DFT results

* monoclinic PbP2N4 (Cm): r²SCAN+rVV10 crystallographic density D_x 6.01 g/cc, E_compound − E_competing phases -46 meV per atom, cohesive energy of the solid 4.60 eV per atom